crystal  space group  system  theory  remark  result  expt.
Heusler MnCo$_{2}$Si  -  -  DFT-r2SCAN  -  average DOS within approximately ±0.4 eV of the Fermi level 0.308 states/eV per atom; spin polarization around the Fermi energy 84.89 %; largest single-site spin moment (m$_{max}$) 3.150 μB  ordered moment 3.6 μB (L21, for Mn)
delta-tungsten mononitride  No. 187  Al on the W site ($\mathrm{Al_{W}}$), 1 of 18 replaced  DFT-HSE06  -  average DOS within approximately ±0.4 eV of the Fermi level 0.409 states/eV per atom  -
N2 Si1 Ti3  No. 194  Ge on the Si site ($\mathrm{Ge_{Si}}$), 1 of 8 replaced  HISS  -  average DOS within approximately ±0.4 eV of the Fermi level 0.272 states/eV per atom  -
C4 Mo1 Si1 W2  No. 156  -  AM05  -  average DOS within approximately ±0.4 eV of the Fermi level 0.514 states/eV per atom  -
Cr3Si-type Nb$_{3}$Si  -  -  optB86b-vdW  -  average DOS within approximately ±0.4 eV of the Fermi level 1.096 states/eV per atom  -
intermetallic Pt$_{4}$Pd$_{4}$Bi  No. 139  -  DFT-HSE06  -  average DOS within approximately ±0.4 eV of the Fermi level 0.689 states/eV per atom  -
intermetallic TiAu$_{8}$  No. 139  -  r2SCAN+SOC  -  average DOS within approximately ±0.4 eV of the Fermi level 0.647 states/eV per atom  -
PdCu5Zn6  C2/m  In substituting for Zn (next to 6 Cu, 2 Pd and 4 Zn), 1 in 18  DFT-r2SCAN  doubtful: it relaxed to a cell whose proportions differ from the given one's by over 8%  average DOS within approximately ±0.4 eV of the Fermi level 0.248 states/eV per atom  -
intermetallic Zr$_{6}$RuBi$_{2}$  No. 157  Ti on the Zr site ($\mathrm{Ti_{Zr}}$) (13-fold site), 1 of 18 replaced  DFT-r2SCAN  -  average DOS within approximately ±0.4 eV of the Fermi level 0.872 states/eV per atom  -
Y5Si3  P63/mcm  Rh substituting for Si, 1 in 12  r2SCAN+SOC  -  average DOS within approximately ±0.4 eV of the Fermi level 0.605 states/eV per atom  -
BaAuIn2Si  I4mm  neutral Ba vacancy, 25-atom cell  SOGGA  -  average DOS within approximately ±0.4 eV of the Fermi level 0.401 states/eV per atom  -
intermetallic Y$_{2}$Sc$_{2}$Ag$_{7}$Hg  No. 1  -  GAM  -  average DOS within approximately ±0.4 eV of the Fermi level 0.471 states/eV per atom  -
ruthenium germanide (Ru$_{2}$Ge$_{3}$)  No. 139  -  DFT (LDA)  -  average DOS within approximately ±0.4 eV of the Fermi level 0.780 states/eV per atom; spin polarization around the Fermi energy 2.25 %; largest single-site spin moment (m$_{max}$) 0.285 μB  -
intermetallic V$_{2}$CuAl  No. 123  neutral Al-on-Cu antisite defect ($\mathrm{Al_{Cu}}$), 32-site supercell  r2SCAN+D3(BJ)-ATM  -  average DOS within approximately ±0.4 eV of the Fermi level 0.699 states/eV per atom  -
intermetallic Co$_{2}$Ni$_{3}$Cu  No. 123  -  MS0  -  average DOS within approximately ±0.4 eV of the Fermi level 0.814 states/eV per atom; spin polarization around the Fermi energy -62.73 %; largest single-site spin moment (m$_{max}$) 1.982 μB  -
intermetallic IrNiCu$_{2}$Al$_{4}$  No. 35  neutral Ir vacancy defect ($\mathrm{Vac_{Ir}}$), 32-site supercell  DFT-HSE06  -  average DOS within approximately ±0.4 eV of the Fermi level 0.240 states/eV per atom  -